Computed values

When an O atom (bonded to 2 Ga and 1 Zn; 3.20 Å from the defect) at interstitial H (charge -1; as a hydroxyl; nearest metals Ga at 2.2 Å, Zn at 2.4 Å, Ga at 2.4 Å, In at 2.9 Å and Ga at 3.0 Å) in a-InGaZnO4 is calculated with DFT (r2SCAN) (remark: not checked against measurements; a learned potential made the glass; metals trap two of the electrons, and in HSE06 such forms are almost never as stable as charge +1; includes a lasting rearrangement of the glass; without the cell's charged background, about 0.2 eV higher per unit of positive charge; with the core hole its sign may differ), the initial-state oxygen 1s core-electron binding energy minus its mean value in the film without defects is -0.12 eV and the O 1s binding energy shift in the initial-state approximation, relative to the same atom without the defect is -0.32 eV.